DFT results

Compound  Space group  System  Functional  Remark  Result
CdZn₃Te₄  P4̄3m, #215  Va_Zn center  hybrid DFT (HSE06)  -  transition level ε(2+/0) measured from the VBM 0.03 eV; transition level ε(2+/0) measured down from the CBM 2.01 eV; transition level ε(0/−) measured from the VBM 0.30 eV; transition level ε(0/−) measured down from the CBM 1.74 eV
YBi(PO₄)₂  I4̄m2, #119  yttrium-site vanadium  r2SCAN with HSE06 band edges  further charges may be stable  transition level ε(−/4−) measured from the VBM 5.54 eV; transition level ε(−/4−) measured down from the CBM 0.70 eV